Simulation summary

According to ωB97M-V/SMD//B3LYP-D4 with no outer waters, the [Al(NO₂)(H₂O)₅]²⁺ complex in water (octahedral, singlet, ligand bound by 1 O; ligand, in any protonation state: nitrite) has a HOMO eigenvalue of -10.114 eV, a lowest unoccupied MO energy (orbital may be spatially diffuse) of 0.330 eV, an implicit-solvent free energy of solvation of -1014.7 kJ/mol and a total dipole moment (COM origin) of 15.79 D.
According to ωB97X-D3(BJ), gaseous TiCl3 (name: titanium trichloride) has a Ti partial atomic charge (Hirshfeld) of 0.49 e, a per-atom Cl Hirshfeld charge of -0.16 e, a Hirshfeld spin density on Ti of 1.00 and a spin population (Hirshfeld) of each chlorine atom of 0.00.
According to HSE06 on r²SCAN geometries, an extra Sr atom in hydrogenated amorphous silicon carbonitride (SiCN:H) with 39% H (charge 0, mean over cells) (remark: not checked against measurements; the glass is a bond-switching model; a lower path may be missing) has a barrier to diffuse 10 Å from its lowest-energy site of 2.64 eV.
At the rev-vdW-DF2//r²SCAN+rVV10 level, the removal of one surface atom as Ni(g) on clean NiAl(110) surface after uptake of 17.3 S atoms/nm² (0.92 nm² cell) (remark: not checked against measurements; a rebuilt layer, which a real surface needn't reach; an upper bound; r2SCAN+rVV10's magnetism here may be an artefact) shows a removal energy at the easiest site found, with any ligands taken from the surface of 4.96 eV.
According to DFT (r2SCAN), an O atom (bonded to 3 In and 1 Zn; 3.89 Å from the defect) at interstitial H (charge +1; as a hydroxyl; nearest metals Zn at 2.5 Å, Zn at 2.6 Å, In at 2.7 Å, In at 2.8 Å and Ga at 2.9 Å) in amorphous phase of In-Ga-Zn-O with 1:1:2 cation stoichiometry (remark: not checked against measurements; a learned potential made the glass; includes a lasting rearrangement of the glass; without the cell's charged background, about 0.2 eV higher per unit of positive charge; with the core hole its sign may differ) has an initial-state contribution to the O 1s binding energy shift from the average over O atoms in the defect-free film of 0.36 eV and an initial-state O 1s core-level binding energy shift relative to the same atom in the defect-free structure of 0.23 eV.
According to DFT (r2SCAN), Pb at the fcc Au Σ5 (310)[001] symmetric tilt GB (one solute atom per 0.54 nm²) (remark: this method missed its lab check) has an energy change on moving the solute from a substitutional site in bulk Au to the most stable segregation site of -0.95 eV.
According to DFT (r2SCAN), vacancy-mediated migration of nickel in tungsten semicarbide (P3̄1m) (on W's site, paired with a vacancy of W) has a Q_Bader(Ni), lowest-energy state of 0.28 e, a μ(Ni) in the lowest-energy state of 0.0 μ_B, a ground-state relaxation volume of -7.2 Å³ and a nearest nickel-carbon separation in the lowest-energy state of 1.95 Å.
According to ωB97M-V//r²SCAN+rVV10, the reaction O-H* + SiHCl3 → O-SiCl3* + H2 on non-crystalline Al₂O₃ with 7.2 surface OH groups per square nanometer (1.11 nm² cell) (remark: not checked against measurements; one patch of a glass that a learned potential made; other bonds change too; the slab has a lower form) has a reaction energy to the adsorbed products, relative to the separated reactants of -1.40 eV, a reaction energy to the fully separated products, referenced to the separated reactants of -1.37 eV and an energy of desorption of the volatile product of 0.03 eV.
At the r²SCAN on r²SCAN+rVV10 geometries level, a surface Ru atom (bonded to 9 Ru, and to C of the adsorbate; level with the adsorbate-free surface's top heavy atom; one of 3 alike) beside the adsorbed product of the step NMe2* → NMe* + CH3* (earlier: NMe2 is adsorbed alone) on adsorbate-free Ru(0001) (coverage 0.99 per nm²) (remark: the product may have lower forms) shows a ground-state partial charge on Ru from Bader analysis of 0.06 e, a QTAIM charge of Ru in the presence of the core hole, including the hole's charge of -0.22 e and a spread of initial-state Ru 3d5/2 binding-energy shifts over like sites (maximum minus minimum) of 0.08 eV.
According to r²SCAN-D4//ωB97X-D3(BJ), gaseous CHBr2 (name: dibromomethyl radical) has an ionization energy (adiabatic) of 8.12 eV.
According to r²SCAN+rVV10, HBr adsorbed on W(110), with half a layer of O in threefold hollows (2×1) (coverage 0.88 per nm², intact) (remark: at best metastable, as a reacted form is lower in r2SCAN+rVV10) has a shortest bond from adsorbate Br to surface W of 3.17 Å, a shortest donor-H-to-acceptor distance in Br-H···O hydrogen bonds from the adsorbate of 2.19 Å and a maximum change in Br–H bond length upon adsorption of 0.016 Å.
According to a collision-limit estimate on CCSD(T)//PBE0-D3(BJ), the gas-phase reaction FeCpEt(CO)2 → FeCp(CO)2 + Et (remark: not checked against measurements; a large T1 diagnostic) has a log10 of an upper bound on the high-pressure rate constant in s⁻¹ at 200 °C of -1.6, a log10 of an upper bound on the high-pressure rate constant in s⁻¹ at 300 °C of 2.2 and a log10 of an upper bound on the high-pressure rate constant in s⁻¹ at 400 °C of 4.9.
At the TASK on r²SCAN geometries level, R3m-phase InGaZnO₄ doped on the In site at Ce/(Ce + In) = 25 at.% (3.1×10²¹ Ce atoms/cm³) (crystal with Ga and Zn in separate layers, periodic array of neutral dopants, at the undoped r2SCAN lattice, no spin-orbit coupling) (remark: the same calculation in HSE06 missed its lab check; dopant states pin the Fermi level, so the carrier count is an estimate) shows an optical effective mass for E ∥ c (pure host, rigid bands, equal electron count) of 0.367 m_e and a rigid-band optical mass m*_opt perpendicular to c of the undoped crystal at matched electron density of 0.358 m_e.
According to DFT (r2SCAN), Mn on In's site at the I2 stacking fault on (0001) in InN (P63mc) (charge -1) has a magnetic moment of Mn at the site nearest the fault plane of 4.20 μ_B and a local magnetic moment on Mn in the bulk-like region away from the fault of 4.20 μ_B.
According to hybrid DFT (HSE06), the complex formed by substitutional gallium on the silicon site and a silicon vacancy in zinc blende Si₀.₅Ge₀.₅ (F4̄3m) (an ordered alloy, in its lowest form at each charge) (remark: it may have changed its form; not checked against measurements) has a formation energy relative to the unstrained crystal at -2% biaxial strain in the (001) plane, most stable orientation, defect charge 0 of -451 meV.
At the HSE06-D3(BJ)//r²SCAN+rVV10 level, the reaction O-H* + AlEt3 → O-AlEt2* + C2H6 (AlEt3 = triethylaluminium) at a full inhibitor layer of (dimethylamino)trimethylsilane (bound by SiMe3(NMe2) + H* → SiC3H9* + C2H7N; 0.7 per nm²) on methylated amorphous SiO2 (a model of SiOCH), with 2.8 Si-CH3 and 1.4 OH per nm² (1.45 nm² cell) (remark: not checked against measurements; one patch of a glass that a learned potential made; the slab may have a lower form) shows a transition-state energy relative to the separated reactants of 0.49 eV, a barrier height measured from the adsorbed state of 1.31 eV, an increase in TS energy caused by the inhibitor, relative to the uninhibited surface, each at its best site of 1.32 eV, a reaction energy to the adsorbed products, relative to the separated reactants of -1.73 eV and a reaction energy to the fully separated products, referenced to the separated reactants of -1.36 eV.
At the RPBE level, the (314̄3) twin boundary in WC-type TaN (remark: not checked against measurements; a lower structure may exist) shows a GB energy of 2.972 J/m2.
According to DFT (r2SCAN), Cl substituting for Al at the Σ5 (310)[001] symmetric tilt grain boundary in CsCl-type IrAl (substituting on the most compressed Al site, one solute atom per 0.85 nm²) (remark: not checked against measurements) has a segregation energy from substitutional solution in the IrAl bulk (negative when the solute is bound) of 0.43 eV.
At the HSE06 on r²SCAN geometries level, an In atom (bonded to 5 O at 2.05 to 2.40 Å) in In₂O₃ in the amorphous state (defect-free, quenched sample 2) (remark: such values missed their lab check, which had only other elements; a learned potential made the glass; the sign means little, as η is near 1) shows a QCC C_Q for In-115 of -235 MHz.
According to ωB97M-V//r²SCAN+rVV10, the ligand transfer O* + Hhfac → O-H* + hfac*, which hands hfac to a top Ti atom (originally bonded to 5 O) on bare anatase TiO2(101) (1.55 nm² cell) (remark: not checked against measurements) has an energy of adsorption before the reaction step (negative if bound) of -1.12 eV, a ΔE_rxn (separated reactants → product) of -1.21 eV and a reaction energy (from the separated reactants to the product, in the surface's lowest form found) of -1.52 eV.
According to ωB97M-V//ωB97X-D3(BJ), the gas-phase dissociation CrMe⁺ → Cr⁺ + CH3 (remark: not checked against measurements) has a ΔE of dissociation at 0 K of 1.58 eV.
According to HSE06 on r²SCAN geometries, a Ga atom (bonded to 5 O at 1.84 to 2.33 Å) in amorphous InGaZnO4 of low density (5.24 g/cm³) (defect-free, quenched sample 7) (remark: such values missed their lab check; a learned potential made the glass) has a ⁷¹Ga C_Q of 19.6 MHz.
According to transition-state theory on CCSD(T)//PBE0-D3(BJ), the gas-phase reaction Be(OEt)2 → Be(OH)(OEt) + C2H4 (remark: not checked against measurements) has a log10 of the first-order rate coefficient at the high-pressure limit, in s⁻¹, at 200 °C of -16.9, a log10 of the first-order rate coefficient at the high-pressure limit, in s⁻¹, at 300 °C of -11.5 and a log10 of the first-order rate coefficient at the high-pressure limit, in s⁻¹, at 400 °C of -7.7.
According to binary-encounter-Bethe (BEB) theory on Hartree-Fock orbitals with an ωB97M-V threshold, gaseous Ga(CF3)3 (name: tris(trifluoromethyl)gallium) (remark: not checked against measurements) has a total cross section for ionization by electron impact at 100 eV of 14.4 Å², a total cross section for ionization by electron impact at 200 eV of 13.8 Å², a total cross section for ionization by electron impact at 500 eV of 9.49 Å² and a total cross section for ionization by electron impact at 1000 eV of 6.17 Å².
At the r²SCAN+rVV10 level, one Mn atom on free-standing pristine monolayer 1H-WSe2 (remark: this method missed its lab check) shows an adsorption energy at the most stable site, relative to the isolated atom (positive = bound) of 0.51 eV, a transition-state energy relative to the isolated atom, for passage through the sheet of 0.51 eV, a relative energy of the deepest site (zero: Mn atom in its bulk) of 2.94 eV and a formation energy of the pass-through transition state, referenced to bulk Mn of 3.97 eV.
According to rev-vdW-DF2//r²SCAN+rVV10, O₂ on the Ge(100)-(2×1):H surface, one H on every dimer atom (coverage 0.78 per nm², reacted: 2 of its O on 1 Ge, inserted into a surface bond, and in the surface 1 Ge-Ge bond opened) (remark: not checked against measurements; other products may be lower) has a reactive adsorption energy from the gas (negative if exothermic) of -1.38 eV.
At the rev-vdW-DF2 level, AlHBr₂(a) → AlHBr(a) + Br(a) on Al₃Sc(111)-Al/Sc (remark: the saddle has no imaginary mode on a rigid slab; the saddle is mainly another motion than the bond's breaking) shows an Al-Br bond length in the transition state (breaking bond) of 2.48 Å, a q_ads(TS), net Bader charge of -0.77 e and a zero-point energy contribution to the forward activation barrier of 0.01 eV.
According to DFT (r2SCAN), a Ga atom (bonded to 4 O at 1.83 to 1.88 Å) in amorphous phase of In-Ga-Zn-O with 2:1:2 cation stoichiometry (defect-free, quenched sample 2) (remark: such values missed their lab check; a learned potential made the glass) has a ⁷¹Ga C_Q of 22.1 MHz and an asymmetry η_Q of the quadrupole coupling tensor of 0.03.
According to r²SCAN+rVV10, HCl adsorbed on fluorinated wurtzite ZnO(0001), with 5.6 bridging F per nm² (coverage 0.92 per nm², reacted: split into Cl (on Zn) and H (on O), 1 Cl-H bond opened) (remark: the slab has an unscreened polarization field) has a total Bader charge of the atoms originally in the adsorbate of -0.04 e and an adsorption-induced vacuum level shift of 0.18 eV.
According to DD-PBE0, the N dopant at the O site of amorphous Ga-Zn-O with cation ratio Ga:Zn = 1:5 (at an O site originally bonded to Ga at 1.81 Å, Zn at 1.86 Å, Zn at 1.92 Å, Fermi level at the conduction band minimum, against ½N2 and ½O2) (remark: a learned potential made the glass; not checked against measurements, and a related check on crystals missed; one site in one model; includes a lasting rearrangement of the glass) has an E_form, charge state +1 of 5.46 eV.
According to rev-vdW-DF2//r²SCAN+rVV10, the reaction Zn(hfac)2* → Zn(hfac)2(g) at the added Zn atom (originally bonded to 5 F) on ZnF₂(110) with an extra ZnF₂ formula unit (1.65 nm² cell) (remark: not checked against measurements; a structure isn't fully relaxed) has a desorption energy of the etching product of 1.78 eV.
At the r²SCAN+rVV10 level, an inhibitor layer of pivalic acid (bound by tBuCOOH → C5H9O2* + ½ H2) on pristine TiN(100) (1.78 nm² cell) (remark: this method missed its lab check on layers' densities and losses; its electronic state is in doubt) shows a reaction energy per added molecule from 3.4 to 3.9 per nm² of -0.95 eV and a reaction energy per added molecule from 3.9 to 4.5 per nm² of 0.19 eV.